When the (101) surface plane of monoclinic Sn2CoFe (space group P2/m) (terminated by a half-occupied layer of Sn over a half-occupied layer of Fe, a half-occupied layer of Sn and 2 Sn) is calculated with r2SCAN, the isotropic surface stress f (tensile positive) is 1.5 N/m.
When the (100) surface plane of double perovskite OsBa2LiO6 (terminated by a half-occupied layer of Ba over O) is calculated with r2SCAN, the isotropic surface stress f (tensile positive) is 1.0 N/m.
When the (10-10) surface plane of hexagonal GaSr3Na3P4 (space group P6_3mc) (terminated by Sr over 2 Na) is calculated with r2SCAN+rVV10, the isotropic surface stress f (tensile positive) is 0.4 N/m.
We ran r2SCAN on the (111) surface of Ba2BiInO6 (space group Fm-3m) (ending in half a plane of Bi over BaO3) and found that its isotropic surface stress f (tensile positive) is 0.7 N/m.
When the (010) surface of Cu2ZnSiSeS3 (space group Cm) (ending in CuS over ZnSiSeS) is calculated with r2SCAN, the isotropic surface stress f (tensile positive) is 0.3 N/m.
When the (10-1) surface plane of monoclinic PdN2O6 (space group P2_1/c) (terminated by a half-occupied layer of O over N, O, a half-occupied layer of O, a half-occupied layer of O, Pd, N, O, a half-occupied layer of O and 2 O) is calculated with r2SCAN+rVV10, the isotropic surface stress f (tensile positive) is 0.1 N/m.
When the (001) surface of Na2UTe2O10 (space group C2/m) (ending in O over Te) is calculated with r2SCAN, the isotropic surface stress f (tensile positive) is -1.3 N/m.
We ran r2SCAN on the (105) surface plane of tetragonal Al5CoMn4 (space group P4/mmm) (terminated by Al5CoMn4 over Al5CoMn4) and found that its isotropic surface stress f (tensile positive) is 0.7 N/m.
When the (211) surface of BaPd2P4 (space group I4/mmm) (ending in PdP over P) is calculated with r2SCAN, the isotropic surface stress f (tensile positive) is -0.4 N/m.
We ran r2SCAN on the (10-10) surface plane of hexagonal SnNi3 (terminated by NiSn over 2 Ni) and found that its isotropic surface stress f (tensile positive) is 2.8 N/m.
We ran r2SCAN+rVV10 on the (0001) surface plane of rhombohedral YTlTe2 (space group R-3m) (terminated by a half-occupied layer of Tl over Te) and found that its isotropic surface stress f (tensile positive) is 0.2 N/m.
We ran r2SCAN on the (110) surface plane of cubic IrBaP (space group P2_13) (terminated by Ba over IrBaP) and found that its isotropic surface stress f (tensile positive) is 0.8 N/m.
We ran r2SCAN on the (103) surface plane of tetragonal Pd2YSi2 (space group I4/mmm) (terminated by Pd over Si) and found that its isotropic surface stress f (tensile positive) is 1.1 N/m.
When the (001) surface plane of tetragonal Cr2SrAs2 (space group I4/mmm) (terminated by a half-occupied layer of Sr over As) is calculated with r2SCAN, the isotropic surface stress f (tensile positive) is 0.6 N/m.
We ran r2SCAN on the (001) surface of SrCa2In2Ge (space group Cmcm) (ending in In over Ca) and found that its isotropic surface stress f (tensile positive) is 0.0 N/m.
We ran r2SCAN+rVV10 on the (110) surface plane of orthorhombic Cd2HgS3 (space group Cmc2_1) (terminated by HgCdS2 over Cd2S2) and found that its isotropic surface stress f (tensile positive) is 0.2 N/m.
We ran r2SCAN on the (102) surface plane of tetragonal Al4IrEuSi2 (space group P4/mmm) (terminated by Al over Si) and found that its isotropic surface stress f (tensile positive) is 1.2 N/m.
We ran r2SCAN+U on the (100) surface plane of triclinic V2LuO6 (space group P-1) (terminated by O over O and V) and found that its isotropic surface stress f (tensile positive) is -0.1 N/m.
When the (001) surface plane of monoclinic Au2CuF8 (space group P2_1/c) (terminated by a half-occupied layer of Au2F6 over F) is calculated with r2SCAN, the isotropic surface stress f (tensile positive) is 0.0 N/m.
We ran r2SCAN on the (11-1) surface plane of monoclinic Ag3PO4 (space group C2/c) (terminated by a half-occupied layer of Ag over O) and found that its isotropic surface stress f (tensile positive) is 1.1 N/m.
We ran r2SCAN on the (001) surface plane of orthorhombic PtCaSr (space group Pnma) (terminated by Sr over Pt) and found that its isotropic surface stress f (tensile positive) is 0.6 N/m.
When the (201) surface plane of monoclinic Ti2CoS4 (space group C2/m) (terminated by S over Ti, S and Co) is calculated with r2SCAN, the isotropic surface stress f (tensile positive) is 1.1 N/m.
When the (010) surface plane of orthorhombic NiMg2La (space group Cmcm) (terminated by La over 2 Mg) is calculated with r2SCAN, the isotropic surface stress f (tensile positive) is 1.3 N/m.
When the (100) surface of As2Se3 (space group Pnma) (ending in Se over AsSe) is calculated with r2SCAN+rVV10, the isotropic surface stress f (tensile positive) is 0.3 N/m.